First-principles data

* Sn3Zr5N in No. 193: r2SCAN phonon energy at which the cumulative resistivity at 77 K reaches 50% of its total 12 meV
* MgSr3Ge2O8 in No. 15, T = 300 K: r2SCAN phonon frequency at which cumulative κ_lat reaches 50% of the total 57 cm^-1, phonon frequency at which cumulative κ_lat reaches 90% of the total 319 cm^-1